Computed values

## InSbSe in Pnma, No. 62
vdW-DF3-opt2 results
magnetic moment per atom: 0.00 μB/atom

## V5GaC2 in P63/mmc, No. 194
DFT-r2SCAN results
magnetic moment per atom: 0.00 μB/atom

## AgAu5Ge in P4/mmm, No. 123
DFT-r2SCAN results
magnetic moment per atom: 0.00 μB/atom

## Sr4Ca3Co4Sn(PO4)8 in P1
r2SCAN+U results
magnetic moment per atom: 0.00 μB/atom

## InS in P63/mmc, No. 194
vdW-DF3-opt2 results
magnetic moment per atom: 0.00 μB/atom

## Ag2ZnSnSe3S in Cm, No. 8
HSE06+D3 results
magnetic moment per atom: 0.00 μB/atom

## Cu3GeS4 in I-42m, No. 121
r2SCAN+rVV10 results
magnetic moment per atom: 0.00 μB/atom

## HoMgCu in P-62m, No. 189
DFT-r2SCAN results
remark: 4f moments left out
magnetic moment per atom: 0.00 μB/atom